{"formula": "gas-phase reaction Bi(vinyl)3 → Bi(vinyl)2 + vinyl", "xc": "a collision-limit estimate on r2SCAN-D4//PBE0-D3(BJ)", "remark": "not checked against measurements", "maximum possible log10 k∞ at 200 °C, k∞ in s⁻¹": -3.5, "maximum possible log10 k∞ at 300 °C, k∞ in s⁻¹": 0.5, "maximum possible log10 k∞ at 400 °C, k∞ in s⁻¹": 3.3}
{"formula": "gas-phase reaction CoCl2(NMe3) → CoCl2 + NMe3", "xc": "a collision-limit estimate on ωB97M-V//PBE0-D3(BJ)", "remark": "not checked against measurements", "maximum possible log10 k∞ at 200 °C, k∞ in s⁻¹": 3.8, "maximum possible log10 k∞ at 300 °C, k∞ in s⁻¹": 6.1, "maximum possible log10 k∞ at 400 °C, k∞ in s⁻¹": 7.7}
{"formula": "gas-phase reaction GaMe2(nPr) → GaMe2 + nPr", "xc": "a collision-limit estimate on ωB97M(2)//PBE0-D3(BJ)", "remark": "not checked against measurements", "maximum possible log10 k∞ at 200 °C, k∞ in s⁻¹": -14.4, "maximum possible log10 k∞ at 300 °C, k∞ in s⁻¹": -8.5, "maximum possible log10 k∞ at 400 °C, k∞ in s⁻¹": -4.4}
{"formula": "the gas-phase reaction SnCl2(NCMe) → SnCl2 + MeCN", "case": "NCMe: acetonitrile", "xc": "a collision-limit estimate on r2SCAN-D4//PBE0-D3(BJ)", "remark": "not checked against measurements", "maximum possible log10 k∞ at 200 °C, k∞ in s⁻¹": 10.0, "maximum possible log10 k∞ at 300 °C, k∞ in s⁻¹": 11.2, "maximum possible log10 k∞ at 400 °C, k∞ in s⁻¹": 12.0}
{"formula": "gas-phase reaction Pt(dmae)2 → Pt(dmae) + dmae", "case": "dmae: 2-dimethylaminoethoxo", "xc": "a collision-limit estimate on CCSD(T)//PBE0-D3(BJ)", "remark": "not checked against measurements", "maximum possible log10 k∞ at 200 °C, k∞ in s⁻¹": -37.4, "maximum possible log10 k∞ at 300 °C, k∞ in s⁻¹": -26.9, "maximum possible log10 k∞ at 400 °C, k∞ in s⁻¹": -19.5}
{"formula": "gas-phase reaction AsH2(OEt) → AsH2 + OEt", "xc": "a collision-limit estimate on ωB97M(2)//PBE0-D3(BJ)", "remark": "not checked against measurements", "maximum possible log10 k∞ at 200 °C, k∞ in s⁻¹": -12.3, "maximum possible log10 k∞ at 300 °C, k∞ in s⁻¹": -6.8, "maximum possible log10 k∞ at 400 °C, k∞ in s⁻¹": -2.9}
{"formula": "gas-phase reaction ZnCl → Zn + Cl", "xc": "a collision-limit estimate on ωB97M-V//PBE0-D3(BJ)", "remark": "not checked against measurements", "maximum possible log10 k∞ at 200 °C, k∞ in s⁻¹": -9.0, "maximum possible log10 k∞ at 300 °C, k∞ in s⁻¹": -5.0, "maximum possible log10 k∞ at 400 °C, k∞ in s⁻¹": -2.2}
{"formula": "the gas-phase reaction InF3(SMe2) → InF3 + Me2S", "xc": "a collision-limit estimate on CCSD(T)//PBE0-D3(BJ)", "remark": "not checked against measurements", "maximum possible log10 k∞ at 200 °C, k∞ in s⁻¹": 3.5, "maximum possible log10 k∞ at 300 °C, k∞ in s⁻¹": 5.9, "maximum possible log10 k∞ at 400 °C, k∞ in s⁻¹": 7.6}
{"formula": "gas-phase reaction Sr(acac)2 → Sr(acac) + acac", "case": "acac: acetylacetonato", "xc": "a collision-limit estimate on PBE0-D3(BJ)", "remark": "not checked against measurements", "maximum possible log10 k∞ at 200 °C, k∞ in s⁻¹": -32.4, "maximum possible log10 k∞ at 300 °C, k∞ in s⁻¹": -23.1, "maximum possible log10 k∞ at 400 °C, k∞ in s⁻¹": -16.6}
{"formula": "gas-phase reaction HfCl3(SMe) → HfCl3 + SMe", "xc": "a collision-limit estimate on r2SCAN-D4//PBE0-D3(BJ)", "remark": "not checked against measurements", "maximum possible log10 k∞ at 200 °C, k∞ in s⁻¹": -22.0, "maximum possible log10 k∞ at 300 °C, k∞ in s⁻¹": -15.0, "maximum possible log10 k∞ at 400 °C, k∞ in s⁻¹": -10.1}
{"formula": "gas-phase reaction Ta(NtBu)Br3 → Ta(NtBu)Br2 + Br", "xc": "a collision-limit estimate on CCSD(T)//PBE0-D3(BJ)", "remark": "not checked against measurements", "maximum possible log10 k∞ at 200 °C, k∞ in s⁻¹": -27.6, "maximum possible log10 k∞ at 300 °C, k∞ in s⁻¹": -19.7, "maximum possible log10 k∞ at 400 °C, k∞ in s⁻¹": -14.1}
{"formula": "gas-phase reaction TeH(OMe) → TeH + OMe", "xc": "a collision-limit estimate on CCSD(T)//PBE0-D3(BJ)", "remark": "not checked against measurements; spin-orbit coupling is treated only roughly", "maximum possible log10 k∞ at 200 °C, k∞ in s⁻¹": -5.4, "maximum possible log10 k∞ at 300 °C, k∞ in s⁻¹": -1.5, "maximum possible log10 k∞ at 400 °C, k∞ in s⁻¹": 1.2}